Simulation summary

At the r2SCAN ΔSCF on r2SCAN+rVV10 geometries level, a C atom (in C5H7HfO2; bonded to H, 2 C and Hf; one of 5 alike) of the adsorbed product of the step O-Hf(C5H5)(NMe2)(OH)* + H2O → O-Hf(C5H5)(OH)2* + HNMe2 (earlier: HfCp(NMe2)3 binds at O-H and loses NMe2 as HNMe2, then H2O replaces the grafted group's NMe2 with OH, releasing HNMe2) on hydroxylated α-cristobalite SiO2(101) (single silanols, 4.9 OH/nm²) (at a coverage of 0.61/nm²) (remark: its lab check passed, but had no case like this; the product may have lower forms) shows a core-level C 1s binding energy (from the vacuum level of the adsorbate-free surface, calibrated to one measured line) of 290.51 eV.

According to optB88-vdW//r2SCAN+rVV10, the reaction HfCp(NMe2)3 → Hf(C5H5)(NMe2)2* + NMe2* (HfCp(NMe2)3 = (cyclopentadienyl)tris(dimethylamido)hafnium) at a full inhibitor layer of acetylacetone (enol) (bound by Hacac → C5H7O2* + ½ H2; 2.7 per nm²), less one molecule per cell, on bare copper(111) (1.48 nm² supercell) (remark: not checked against measurements; an unconfirmed saddle; the inhibitors move aside, over an unknown barrier) has a transition-state energy (relative to the separated reactants) of 0.15 eV, an activation barrier (from the adsorbed state) of 1.46 eV and a shift of the transition-state energy by the inhibitor (inhibited less uninhibited surface, each at its best site) of 0.55 eV.